cubic Laves phase SrIr2 was studied in r2SCAN, where its a equals 7.697 Å, its mass density equals 13.75 g/cm³ and its mean nearest-neighbour distance equals 2.878 Å. Experimentally, it has a = 7.7 Å (C15).